DFT results

## amorphous multicomponent oxide with In, Ga and Zn cations in a mole ratio of 1:1:4, Zn atom (bonded to 4 O; 2.50 Å from the defect) at interstitial H (charge +1; as a hydroxyl; nearest metals Ga at 2.5 Å, Zn at 2.5 Å, Zn at 2.5 Å, Zn at 2.6 Å and Zn at 2.9 Å)
DFT (r2SCAN) results
remark: not checked against measurements; a learned potential made the glass; without the cell's charged background, about 0.2 eV higher per unit of positive charge; with the core hole its sign may differ
initial-state Zn 1s binding-energy shift (relative to its element's mean in the defect-free film): 0.01 eV
initial-state Zn 1s binding-energy shift (relative to the same atom without the defect): 0.51 eV

## amorphous InGaZnO4 (cooled at 270 K/ps), Zn atom (bonded to 3 O; to 4 O without the defect; 3.73 Å from the defect) at an O vacancy (charge +2; the missing O was bonded to 1 In, 1 Ga and 1 Zn; nearest metals Zn at 2.1 Å, In at 2.5 Å, Ga at 3.0 Å, Ga at 3.1 Å and Ga at 3.5 Å)
DFT (r2SCAN) results
remark: not checked against measurements; a learned potential made the glass; without the cell's charged background, about 0.2 eV higher per unit of positive charge; with the core hole its sign may differ
initial-state Zn 1s binding-energy shift (relative to its element's mean in the defect-free film): 0.32 eV
initial-state Zn 1s binding-energy shift (relative to the same atom without the defect): 0.12 eV

## amorphous In-Ga-Zn oxide (In:Ga:Zn = 1:3:6), Zn atom (bonded to 4 O; 3.47 Å from the defect) at an O vacancy holding one H (charge +1; as H on metal; the missing O was bonded to 1 Ga and 3 Zn; nearest metals Zn at 1.8 Å, Zn at 1.9 Å, Zn at 2.3 Å, Ga at 2.8 Å and Zn at 3.3 Å)
DFT (r2SCAN) results
remark: not checked against measurements; a learned potential made the glass; without the cell's charged background, about 0.2 eV higher per unit of positive charge; with the core hole its sign may differ
initial-state Zn 1s binding-energy shift (relative to its element's mean in the defect-free film): -0.15 eV
initial-state Zn 1s binding-energy shift (relative to the same atom without the defect): 0.10 eV

## amorphous In-Ga-Zn oxide (In:Ga:Zn = 1:2:1), Zn atom (bonded to 4 O; 3.05 Å from the defect) at an O vacancy holding one H (charge -1; as H on metal; the missing O was bonded to 3 Ga; nearest metals In at 1.6 Å, Zn at 1.7 Å, In at 2.6 Å, Ga at 2.7 Å and Zn at 3.9 Å)
DFT (r2SCAN) results
remark: not checked against measurements; a learned potential made the glass; metals trap two of the electrons, and in HSE06 such forms are almost never as stable as charge +1; without the cell's charged background, about 0.2 eV higher per unit of positive charge; with the core hole its sign may differ
initial-state Zn 1s binding-energy shift (relative to its element's mean in the defect-free film): -0.37 eV
initial-state Zn 1s binding-energy shift (relative to the same atom without the defect): -0.45 eV

## amorphous multicomponent oxide with In, Ga and Zn cations in a mole ratio of 2:3:1, Zn atom (bonded to 4 O; 1.46 Å from the defect) at an O vacancy holding one H (charge -1; as H on metal; the missing O was bonded to 1 In, 2 Ga and 1 Zn; nearest metals Zn at 1.5 Å, Ga at 1.8 Å, Ga at 2.1 Å, Zn at 2.6 Å and In at 3.6 Å)
DFT (r2SCAN) results
remark: not checked against measurements; a learned potential made the glass; metals trap two of the electrons, and in HSE06 such forms are almost never as stable as charge +1; without the cell's charged background, about 0.2 eV higher per unit of positive charge; with the core hole its sign may differ
initial-state Zn 1s binding-energy shift (relative to its element's mean in the defect-free film): 0.02 eV
initial-state Zn 1s binding-energy shift (relative to the same atom without the defect): -0.38 eV

## amorphous In-Ga-Zn oxide (In:Ga:Zn = 2:2:1), Zn atom (bonded to 4 O; 3.08 Å from the defect) at interstitial H (charge +1; as a hydroxyl; nearest metals Zn at 2.3 Å, Zn at 2.5 Å, In at 2.7 Å, Ga at 2.9 Å and Ga at 3.0 Å)
DFT (r2SCAN) results
remark: not checked against measurements; a learned potential made the glass; includes a lasting rearrangement of the glass; without the cell's charged background, about 0.2 eV higher per unit of positive charge; with the core hole its sign may differ
initial-state Zn 1s binding-energy shift (relative to its element's mean in the defect-free film): 0.63 eV
initial-state Zn 1s binding-energy shift (relative to the same atom without the defect): 0.08 eV

## amorphous multicomponent oxide with In, Ga and Zn cations in a mole ratio of 2:1:2, Zn atom (bonded to 4 O; 3.76 Å from the defect) at an O vacancy (charge 0; the missing O was bonded to 2 Ga and 1 Zn; nearest metals Ga at 1.4 Å, Ga at 1.7 Å, Zn at 2.0 Å, Zn at 3.0 Å and In at 3.2 Å)
DFT (r2SCAN) results
remark: not checked against measurements; a learned potential made the glass; with the core hole its sign may differ
initial-state Zn 1s binding-energy shift (relative to its element's mean in the defect-free film): 0.18 eV
initial-state Zn 1s binding-energy shift (relative to the same atom without the defect): -0.03 eV

## amorphous multicomponent oxide with In, Ga and Zn cations in a mole ratio of 1:1:2, Zn atom (neighbours O at 1.90, 1.98, 2.02 and 2.06 Å; nearest metal Zn at 3.05 Å; 2.55 Å from the defect) at interstitial H (charge +1; as a hydroxyl; nearest metals Zn at 2.5 Å, Zn at 2.6 Å, In at 2.8 Å, Zn at 2.8 Å and Zn at 2.9 Å)
DFT (r2SCAN) results
remark: not checked against measurements; a learned potential made the glass; without the cell's charged background, about 0.2 eV higher per unit of positive charge; with the core hole its sign may differ
initial-state Zn 1s binding-energy shift (relative to its element's mean in the defect-free film): -0.14 eV
initial-state Zn 1s binding-energy shift (relative to the same atom without the defect): 0.44 eV

## a-GaZnO (Ga:Zn = 1:1), Zn atom (bonded to 4 O; 3.68 Å from the defect) at an O vacancy holding two H (charge 0; as two H on metals; the missing O was bonded to 2 Ga and 2 Zn; nearest metals Ga at 1.9 Å, Zn at 2.3 Å, Zn at 2.7 Å, Zn at 3.0 Å and Ga at 3.0 Å)
DFT (r2SCAN) results
remark: not checked against measurements; a learned potential made the glass; with the core hole its sign may differ
initial-state Zn 1s binding-energy shift (relative to its element's mean in the defect-free film): 0.45 eV
initial-state Zn 1s binding-energy shift (relative to the same atom without the defect): 0.12 eV

## a-InZnO (In:Zn = 1:1), Zn atom (bonded to 4 O; 3.77 Å from the defect) at an O vacancy holding one H (charge +1; as H on metal; the missing O was bonded to 1 In and 3 Zn; nearest metals Zn at 1.9 Å, In at 1.9 Å, Zn at 2.1 Å, Zn at 2.6 Å and Zn at 3.3 Å)
DFT (r2SCAN) results
remark: not checked against measurements; a learned potential made the glass; without the cell's charged background, about 0.2 eV higher per unit of positive charge; with the core hole its sign may differ
initial-state Zn 1s binding-energy shift (relative to its element's mean in the defect-free film): -0.15 eV
initial-state Zn 1s binding-energy shift (relative to the same atom without the defect): 0.04 eV

## amorphous multicomponent oxide with In, Ga and Zn cations in a mole ratio of 5:1:6, Zn atom (bonded to 5 O; to 4 O without the defect; 3.39 Å from the defect) at interstitial H (charge +1; as a hydroxyl; nearest metals Zn at 2.5 Å, In at 2.6 Å, In at 2.7 Å, In at 3.1 Å and Ga at 3.2 Å)
DFT (r2SCAN) results
remark: not checked against measurements; a learned potential made the glass; without the cell's charged background, about 0.2 eV higher per unit of positive charge; with the core hole its sign may differ
initial-state Zn 1s binding-energy shift (relative to its element's mean in the defect-free film): 0.27 eV
initial-state Zn 1s binding-energy shift (relative to the same atom without the defect): 0.04 eV

## amorphous multicomponent oxide with In, Ga and Zn cations in a mole ratio of 2:1:1, Zn atom (bonded to 4 O; to 5 O without the defect; 2.11 Å from the defect) at interstitial H (charge -1; as a hydroxyl; nearest metals Zn at 2.1 Å, Zn at 2.3 Å, Ga at 2.3 Å, In at 2.7 Å and In at 3.0 Å)
DFT (r2SCAN) results
remark: not checked against measurements; a learned potential made the glass; it may ionize in a larger cell; metals trap two of the electrons, and in HSE06 such forms are almost never as stable as charge +1; without the cell's charged background, about 0.2 eV higher per unit of positive charge; with the core hole its sign may differ
initial-state Zn 1s binding-energy shift (relative to its element's mean in the defect-free film): 0.20 eV
initial-state Zn 1s binding-energy shift (relative to the same atom without the defect): 0.49 eV

## a-InZnO (In:Zn = 1:3), Zn atom (bonded to 4 O; 3.73 Å from the defect) at an O vacancy holding one H (charge +1; as H on metal; the missing O was bonded to 2 In and 1 Zn; nearest metals Zn at 1.8 Å, In at 2.1 Å, Zn at 2.7 Å, In at 2.7 Å and Zn at 2.9 Å)
DFT (r2SCAN) results
remark: not checked against measurements; a learned potential made the glass; includes a lasting rearrangement of the glass; without the cell's charged background, about 0.2 eV higher per unit of positive charge; with the core hole its sign may differ
initial-state Zn 1s binding-energy shift (relative to its element's mean in the defect-free film): 0.24 eV
initial-state Zn 1s binding-energy shift (relative to the same atom without the defect): -0.07 eV

## amorphous In-Zn oxide (In:Zn = 1:5), Zn atom (bonded to 4 O; to 5 O without the defect; 3.23 Å from the defect) at interstitial H (charge -1; as a hydroxyl; nearest metals Zn at 2.4 Å, Zn at 2.5 Å, Zn at 2.5 Å, Zn at 2.5 Å and Zn at 2.6 Å)
DFT (r2SCAN) results
remark: not checked against measurements; a learned potential made the glass; it may ionize in a larger cell; metals trap two of the electrons, and in HSE06 such forms are almost never as stable as charge +1; without the cell's charged background, about 0.2 eV higher per unit of positive charge; with the core hole its sign may differ
initial-state Zn 1s binding-energy shift (relative to its element's mean in the defect-free film): -0.29 eV
initial-state Zn 1s binding-energy shift (relative to the same atom without the defect): 0.21 eV

## amorphous multicomponent oxide with In, Ga and Zn cations in a mole ratio of 3:1:2, Zn atom (bonded to 5 O; to 4 O without the defect; 3.39 Å from the defect) at interstitial H (charge -1; as a hydroxyl; nearest metals Zn at 2.5 Å, Ga at 2.6 Å, Zn at 2.6 Å, Zn at 2.6 Å and In at 2.7 Å)
DFT (r2SCAN) results
remark: not checked against measurements; a learned potential made the glass; it may ionize in a larger cell; metals trap two of the electrons, and in HSE06 such forms are almost never as stable as charge +1; includes a lasting rearrangement of the glass; without the cell's charged background, about 0.2 eV higher per unit of positive charge; with the core hole its sign may differ
initial-state Zn 1s binding-energy shift (relative to its element's mean in the defect-free film): 0.02 eV
initial-state Zn 1s binding-energy shift (relative to the same atom without the defect): -0.09 eV

## a-GaZnO (Ga:Zn = 1:5), Zn atom (bonded to 4 O; 3.97 Å from the defect) at interstitial H (charge -1; as a hydroxyl; nearest metals Ga at 2.4 Å, Zn at 2.5 Å, Zn at 2.5 Å, Zn at 2.6 Å and Zn at 3.0 Å)
DFT (r2SCAN) results
remark: not checked against measurements; a learned potential made the glass; it may ionize in a larger cell; metals trap two of the electrons, and in HSE06 such forms are almost never as stable as charge +1; includes a lasting rearrangement of the glass; without the cell's charged background, about 0.2 eV higher per unit of positive charge; with the core hole its sign may differ
initial-state Zn 1s binding-energy shift (relative to its element's mean in the defect-free film): -0.31 eV
initial-state Zn 1s binding-energy shift (relative to the same atom without the defect): -0.22 eV